1. Ir2V3 [P4/mmm, no. 123]: r2SCAN meta-GGA volume 13.6 Å³/atom
2. Ta5WCr4 [P4/mmm], at 3 GPa: HISS density of states within about 0.2 eV of the Fermi level 0.811 states/eV per atom
3. C24H18NPS [P-1, no. 2]: HSE06+D3(BJ) computed smallest direct gap 3.728 eV, hole mass (harmonic mean over directions) 4.442 m_e
4. BaMnS2O8 [R-3]: MACE-MPA-0 (machine-learned potential) (remark: without LO-TO splitting) highest zone-center phonon frequency 1099 cm-1
5. AlBa6SbP [P-6, no. 174]: PET-OMat-S (machine-learned potential) volume 41.4 Å³/atom
6. Ca3OTe2 [P-3m1]: r2SCAN meta-GGA mean electron effective mass 0.42 m_e
7. AuNi [R-3m, no. 166]: PBEsol+SOC density of states within about 0.2 eV of the Fermi level 1.297 states/eV per atom, largest spin moment on one atom 0.412 μB, largest orbital moment on one atom, in size 0.051 μB
8. YRu4Si6 [I-42m]: HSE12s computed band gap 0.00 eV